Simulation summary

Compound	Functional	Remark	Allen-Feldman thermal conductivity at 600 K [W m⁻¹ K⁻¹]
melt-quenched amorphous Ge₂₈Se₄₉S₂₃ (at.%)	r2SCAN+rVV10	a learned potential made the glass; this method failed its lab check; its conductivities tend to be low	0.147
amorphous Si35Ge31Se34	r2SCAN+rVV10	a learned potential made the glass; this method failed its lab check; its conductivities tend to be low	0.249
melt-quenched amorphous Al₀.₅₁Si₀.₄₉O₀.₉₃N₀.₅₄	r2SCAN+rVV10	a learned potential made the glass; this method failed its lab check; its conductivities tend to be low	1.55
melt-quenched amorphous SiO₂–La₂O₃ (75.8 mol% SiO₂, 24.2 mol% La₂O₃)	r2SCAN+rVV10	a learned potential made the glass; this method failed its lab check; its conductivities tend to be low	0.755